Compound, Case, Theory, CQ(³⁵Cl) [MHz], Asymmetry parameter η, Voronoi atomic spin population ρ [electrons], Integrated s spin density inside the atomic PAW sphere [electrons], Site-projected net spin of p character (PAW sphere) [electrons], Nd↑ − Nd↓ in the atom's PAW sphere [electrons]
4H-silicon carbide, "pair made of chlorine substituting for carbon and titanium substituting for silicon, 4H polytype, charge -1, spin 1, on the quasi-cubic site of C and the quasi-cubic site of Si, about Cs symmetry, nucleus: Cl with 2 Si at 2.22 Å and 1 Ti at 2.37 Å, part of the defect, 2.37 Å from the atom with the most spin", HSE, 21.9, 0.70, 0.075, -0.001, -0.016, 0.028